DFT results

crystal & space group & case & functional & remark & result \\
\hline
Sn2MoSiO6 & #146 & - & rVV10 & - & density of states N(E) averaged over approximately E_F ± 0.4 eV 0.318 states/eV per atom; near-E_F spin polarization 98.31 %; maximum local spin moment 1.223 μB \\
ZrTe2Cl2 & #12 & - & r²SCAN & - & density of states N(E) averaged over approximately E_F ± 0.4 eV 0.170 states/eV per atom \\
W8NbMo & #2 & - & vdW-DF2 & - & density of states N(E) averaged over approximately E_F ± 0.4 eV 0.506 states/eV per atom \\
Ir6Zn3ZrAl2 & #71 & - & BLYP & - & density of states N(E) averaged over approximately E_F ± 0.4 eV 0.263 states/eV per atom; mixing energy relative to Ir2ZnAl and Ir2ZnZr in the Fm-3m structure -10.93 meV atom⁻¹ \\
Ca2Cu2AsBi & #38 & - & PBEsol & - & density of states N(E) averaged over approximately E_F ± 0.4 eV 0.237 states/eV per atom; maximum zone-centre vibrational frequency of the computational cell 229.8 cm-1 \\
MoWReS5Te & #8 & - & r2SCAN-L & - & density of states N(E) averaged over approximately E_F ± 0.4 eV 0.334 states/eV per atom \\
fluorite-type CoSi2 & Fm-3m & - & HSE06 & - & density of states N(E) averaged over approximately E_F ± 0.4 eV 0.231 states/eV per atom \\
Ru2NiPtO8 & Immm & - & PBEsol+SOC & - & density of states N(E) averaged over approximately E_F ± 0.4 eV 0.558 states/eV per atom; maximum local spin moment 0.993 μB; maximum absolute local orbital moment 0.064 μB \\
Mg3HfZr5 & #8 & - & r²SCAN & - & density of states N(E) averaged over approximately E_F ± 0.4 eV 0.711 states/eV per atom; G_H 45.87 GPa; E_VRH 113.8 GPa; maximum zone-centre vibrational frequency of the computational cell 245.3 cm-1; mixing energy relative to MgZr2 and MgHf2 in the R-3m structure 1.152 meV atom⁻¹; Poisson's ratio from the Hill-averaged bulk and shear moduli 0.241 \\
ZnGePAs & Cm & - & vdW-DF-cx & - & density of states N(E) averaged over approximately E_F ± 0.4 eV 0.107 states/eV per atom \\
ZrIn3 & #69 & - & HSE06 & - & density of states N(E) averaged over approximately E_F ± 0.4 eV 0.305 states/eV per atom \\
AuPdSn & #31 & lattice parameters set to AuInSn values & PBEsol & - & density of states N(E) averaged over approximately E_F ± 0.4 eV 0.525 states/eV per atom; unscreened plasma energy averaged over polarisation directions 4.821 eV; direction-averaged resistivity scaling figure of merit (ρ_0λ) 13.78 10⁻¹⁶ Ω m² \\
Nb8AsP7 & #35 & at a pressure of 6 GPa & LDA & - & density of states N(E) averaged over approximately E_F ± 0.4 eV 0.266 states/eV per atom \\
Fe5S4 & #87 & - & r²SCAN & - & density of states N(E) averaged over approximately E_F ± 0.4 eV 0.594 states/eV per atom; near-E_F spin polarization -34.24 %; maximum zone-centre vibrational frequency of the computational cell 318.4 cm-1; maximum local spin moment 3.293 μB \\
BiGaAlAs3 & #20 & - & LDA & - & density of states N(E) averaged over approximately E_F ± 0.4 eV 0.248 states/eV per atom \\
Sc2PdAuAg2 & #38 & - & HSE06 & - & density of states N(E) averaged over approximately E_F ± 0.4 eV 0.388 states/eV per atom; mixing energy relative to ScAuAg and ScPdAg in the I4mm structure -2.320 meV atom⁻¹ \\
Ir2RhCo2 & Cmcm & - & HISS & doubtful: the cell isn't fully relaxed & density of states N(E) averaged over approximately E_F ± 0.4 eV 0.481 states/eV per atom; near-E_F spin polarization -29.10 %; maximum local spin moment 2.515 μB \\
ScInZr4N6 & C2/m & - & GAM & - & density of states N(E) averaged over approximately E_F ± 0.4 eV 0.239 states/eV per atom \\
YRhNiIn & #44 & - & LDA & - & density of states N(E) averaged over approximately E_F ± 0.4 eV 0.690 states/eV per atom \\
Ca3YAu4Li4 & #8 & - & r²SCAN & - & density of states N(E) averaged over approximately E_F ± 0.4 eV 0.514 states/eV per atom; maximum zone-centre vibrational frequency of the computational cell 383.3 cm-1; mixing energy relative to CaAuLi and YAuLi in the Imm2 structure -4.319 meV atom⁻¹ \\
Hg2SnSiBi4 & #82 & - & HSE06 & - & density of states N(E) averaged over approximately E_F ± 0.4 eV 0.118 states/eV per atom \\
cubic SnP & - & - & HLE17 & doubtful & density of states N(E) averaged over approximately E_F ± 0.4 eV 0.371 states/eV per atom \\
La6Zn4AlSi & #139 & - & OFR2 & - & density of states N(E) averaged over approximately E_F ± 0.4 eV 0.855 states/eV per atom \\
SrCaIr2Fe2Ge4 & #21 & - & HSE06 & - & density of states N(E) averaged over approximately E_F ± 0.4 eV 0.318 states/eV per atom; near-E_F spin polarization 20.58 %; maximum local spin moment 3.261 μB \\
MgTi2CSn & P4/mmm & - & HISS & - & density of states N(E) averaged over approximately E_F ± 0.4 eV 0.435 states/eV per atom; maximum zone-centre vibrational frequency of the computational cell 658.3 cm-1 \\
Ti2Ir2RhPt3 & #69 & - & HSEsol & - & density of states N(E) averaged over approximately E_F ± 0.4 eV 0.372 states/eV per atom; maximum zone-centre vibrational frequency of the computational cell 254.8 cm-1; mixing energy relative to TiIrPt2 and TiIrRh2 in the P4/mmm structure -26.53 meV atom⁻¹ \\
Ag3Au & #194 & - & r²SCAN & - & density of states N(E) averaged over approximately E_F ± 0.4 eV 0.268 states/eV per atom; maximum zone-centre vibrational frequency of the computational cell 159.9 cm-1; mixing energy relative to Au and Ag in the P63/mmc structure -57.39 meV atom⁻¹ \\
Pd2CuAl & Fmmm & - & HISS & - & density of states N(E) averaged over approximately E_F ± 0.4 eV 0.203 states/eV per atom \\
SrEuAu2P2 & Imm2 & - & r²SCAN & - & density of states N(E) averaged over approximately E_F ± 0.4 eV 1.084 states/eV per atom; near-E_F spin polarization 91.39 %; maximum local spin moment 6.523 μB \\
SnGe2C & #25 & - & rSCAN & - & density of states N(E) averaged over approximately E_F ± 0.4 eV 0.276 states/eV per atom \\
La3Tl2Al & C2/m & - & HSE06 & - & density of states N(E) averaged over approximately E_F ± 0.4 eV 0.495 states/eV per atom \\
HfPd2 & #69 & - & HSE06 & - & density of states N(E) averaged over approximately E_F ± 0.4 eV 0.432 states/eV per atom \\